an O vacancy with added NH near the interface of amorphous SiO2 on amorphous InGaZnO4 (0.3 Å into the amorphous SiO2 from interface 1) was studied in r2SCAN meta-GGA (remark: one site in one model; a nearby site is lower; a lower state of another sort isn't counted; not checked against measurements), where its energy gained on binding a free NH radical with the Fermi level at the bottom of the amorphous InGaZnO₄ conduction band equals 5.69 eV. a regular As-As bond with added NH near the interface of Al2O3 on As-terminated GaAs(001) (1.0 Å below the upper Al₂O₃/As-terminated GaAs(001) interface (interface 1), in the GaAs) was studied in HISS (remark: one site in one model; a lower structure may be missing; the passivant doesn't stay bonded at the defect; includes a wider rearrangement of the stack; not checked against measurements), where its E_bind (>0 = bound) relative to free NH•, charge -1 before and after equals 5.11 eV, its binding energy of NH (positive for bound) referenced to the free NH radical, EF at the valence-band maximum of GaAs equals 3.41 eV, its Eb (>0 bound, free NH radical reference) at midgap EF of GaAs equals 4.63 eV and its binding energy (positive if bound) relative to a free NH radical, Fermi level at the CBM of GaAs equals 6.25 eV.